Calculations on the reaction MoHCp(CO)3* + H* → MoCp(CO)3* + H2* on Mo(110) with optB88-vdW//rev-vdW-DF2 (remark: this method puts whole depositions too far uphill) yield a reaction energy (each species adsorbed separately) of -0.08 eV.

With B3LYP-D4/C-PCM, we obtain for the third transition state in the aqueous cleavage of the Si-O bond of Si(OH)2F-OH by H3PO4 (3 further explicit waters, etchant at 1 mol/L, associative path; at this point: Si-O breaks) a Si-O distance (bond to the leaving group) of 2.378 Å and a magnitude of the imaginary frequency of 143 cm-1.

Calculations on an H atom (of a hydroxyl; nearest O at 0.962 and 2.29 Å; its O has Ga at 1.84 Å (which has 5 O), Zn at 1.95 Å (4 O)) at interstitial H (charge -1; as a hydroxyl; nearest metals Ga at 2.4 Å, Zn at 2.5 Å, Ga at 2.7 Å, In at 2.9 Å and Zn at 3.0 Å) in underdense amorphous InGaZnO4 of density 5.53 g/cm³ with DFT-r2SCAN (remark: such values missed their lab check, which had only other elements; a learned potential made the glass; metals trap two of the electrons, and in HSE06 such forms are almost never as stable as charge +1; includes a lasting rearrangement of the glass) yield a quadrupole coupling C_Q of ²H of 0.308 MHz and a field-gradient asymmetry η of 0.06.

Calculations on F⁻-mediated splitting of Y(OH)F(H2O)-OY(OH)2(H2O) (Y2O3 model cluster) at its Y–O bond under aqueous conditions (3 further explicit waters, etchant at 1 mol/L, an alternative to the lowest path found, a path on which the metal first binds the new group) with PBE0-D3(BJ)/SMD//B3LYP-D4 (remark: this method missed its lab check; the metal has fewer neighbors than in many solids, so may react far more easily than its film; the metal may hold too few waters; ωB97M-V's barriers on metals are below measured ones; forms with a further bridge, which can be much lower, were left out) yield a Gibbs energy barrier at 25 °C (largest rise from the reactants or any minimum reached first) of 44.5 kJ/mol.

Calculations on the gas-phase reaction TaHCl4 → TaCl3 + HCl with transition-state theory on CCSD(T)//PBE0-D3(BJ) (remark: not checked against measurements) yield a log10 of the high-pressure rate constant in s⁻¹ (200 °C) of -12.3, a log10 of the high-pressure rate constant in s⁻¹ (300 °C) of -7.8 and a log10 of the high-pressure rate constant in s⁻¹ (400 °C) of -4.6.

With r2SCAN+rVV10, we obtain for the band of the symmetric C-H stretch of CH3 bonded to N (6 modes per cell) at the reacting site after the step Ge-H* + Hf(NMe2)4 → Ge-Hf(NMe2)3* + HNMe2 on Ge(100)-(2×1), with one H on each dimer atom (1.3 nm² cell) (remark: not checked against measurements; this method's intensities are noisy on Si and Ge, and weak ones by twofold or more; the product may have lower forms) an infrared intensity (per cell, field normal to the surface) of 71 km/mol.

With DFT-r2SCAN, we obtain for an O atom (bonded to 3 Ga; 3.86 Å from the defect) at interstitial H (charge -1; as a hydroxyl; nearest metals Zn at 2.3 Å, Ga at 2.4 Å, Ga at 2.4 Å, In at 2.8 Å and In at 2.9 Å) in amorphous indium gallium zinc oxide with an atomic ratio of In:Ga:Zn = 2:2:1 (remark: not checked against measurements; a learned potential made the glass; it may ionize in a larger cell; metals trap two of the electrons, and in HSE06 such forms are almost never as stable as charge +1; without the cell's charged background, about 0.2 eV higher per unit of positive charge; with the core hole its sign may differ) an initial-state O 1s binding-energy shift (relative to its element's mean in the defect-free film) of 0.55 eV and an initial-state O 1s binding-energy shift (relative to the same atom without the defect) of -0.34 eV.

With r2SCAN+rVV10, we obtain for strontium-doped ZrO2 in the polar Pca2_1 phase, Sr on 3.12% of cation sites with compensating V_O on 1.56% of O sites (stress-free, one quasi-random Zr31SrO63 cell, single domain, axis 1 the long one and 3 along the polarization as counted from fluorite) a clamped-ion piezoelectric constant e33 of 0.61 C/m², an internal-strain part of the piezoelectric constant e33 of -2.21 C/m² and a clamped-ion elastic constant C33 of 411 GPa.

With HSE06 (relaxed in HSE06), we obtain for fluorine incorporated in place of oxygen in an amorphous In-Ga-O network (In-to-Ga ratio of 1 to 1) (Fermi level at the conduction band minimum, against ½F2 and ½O2) (remark: a learned potential made the glass; not checked against measurements; some sites trap no further electrons) a standard deviation over sites of the formation energy (charge +1) of 0.26 eV.

Calculations on an O vacancy with added NH near the interface of amorphous SiO2 on amorphous InGaZnO4 (model 2) (1.7 Å into the amorphous SiO2 from interface 1) with HISS (remark: one site in one model; the same calculation in HSE06 missed its lab check) yield a transition level above valence band of amorphous InGaZnO4 (+2/0) of 1.10 eV.

With r2SCAN+rVV10//rev-vdW-DF2, we obtain for CHNH* → HCN* + H* on the Al-terminated Al3Ti(110) surface (remark: the same calculation in rev-vdW-DF2 missed its lab check) an activation barrier from the adsorbed reactant of 1.12 eV.

With PBEsol + non-self-consistent spin-orbit coupling on rescaled r2SCAN geometries, we obtain for a free-standing 1.33 nm thick (100) film of Rh (Fm-3m, #225) (7 atomic layers, 300 K, current along [011]) (remark: not checked against measurements) a ballistic conductance per width of 28.9 G₀/nm, a ballistic conductance per cross-sectional area of 1.69 ×10¹⁵ S/m², a ratio to the bulk's ballistic conductance per area of 0.740 and a ratio to the bulk's conductivity (at the same constant relaxation time) of 0.578.

Calculations on Si3Ge (P-4m2) with In on 2.08% of the Si sites (7.5×10²⁰ cm⁻³) (ordered alloy, periodic array of neutral dopants, site beside 2 Si and 2 Ge, at the undoped r2SCAN lattice, a competing form, moved to the site beside 4 Si, site symmetry -42m) with DFT-r2SCAN (remark: not checked against measurements) yield an energy relative to the preferred form with site symmetry mm2 of 0.19 eV, a mean nearest-neighbor distance of In of 2.522 Å and a displacement of In from the lattice site of 0.00 Å.

With ωB97M-V/SMD//B3LYP-D4, we obtain for the first intermediate of Si-N bond cleavage by HF2⁻ in the silicon nitride cluster model Si(OH)3-NHSiF3 in aqueous solution (3 further explicit waters, etchant at 1 mol/L, associative path; at this point: adduct) a Si-N Wiberg bond order (bond to the leaving group) of 0.68, an intrinsic atomic orbital charge on the central Si of 1.89 e, an intrinsic atomic orbital charge on the leaving N of -1.22 e and a Si-F Wiberg bond order (new bond) of 0.46.

With r2SCAN+rVV10, we obtain for a single Ti atom adsorbed on the Cu(111) surface at a biaxial tensile strain of 1.5% (remark: not checked against measurements) a hopping diffusion barrier in the easiest direction of 0.013 eV.

Calculations on gaseous InMe2(NHMe) (name: dimethyl(methylamido)indium) with ωB97M-V//ωB97X-D3(BJ) yield a N 2p share of the orbital emptied by vertical ionization of 80 %, a H 1s share of the orbital emptied by vertical ionization of 11 %, a In 5p share of the orbital emptied by vertical ionization of 6 % and a root-mean-square radius of the orbital emptied by vertical ionization of 1.4 Å.